Formula; Space group; Theory; μ_eff (free f ion, 300 K) [μB]
orthorhombic Pb2TlSm; Cmcm, No. 63; the free ion's multiplets; 1.6